DFT results

InGaZnO4 (amorphous), O atom (bonded to 1 Ga and 2 Zn at 1.83 to 1.93 Å), quenched structure 4, no defects by LAK on r²SCAN geometries (remark: such values missed their lab check; a learned potential made the glass) → quadrupole coupling C_Q of ¹⁷O 4.77 MHz